Calculated properties

Compound; Space group; Method; Remark; Formation energy [eV/atom]
Ag3PTe4; Pmn21; SCAN+rVV10; doubtful: it includes the strain energy of another functional's geometry; 0.05
Hg6Cd2Se3STe4; Pm; HSE06; doubtful: it includes the strain energy of another functional's geometry; -0.36
Ta5CN4; P-6m2; r2SCAN+SOC; -; -1.14
EuZn2; Imma; r2SCAN; -; -0.34